Formula	Space group	Method	Remark	Site magnetic moment (max.) [Bohr magnetons]	Magnetisation μ0M [T]	Energy change from FM to the most stable non-FM ordering [meV per magnetic atom]
Na7Sr8Mn8CuH48	No. 44	r2SCAN	the magnetic order is undecided	1.54	0.11	-1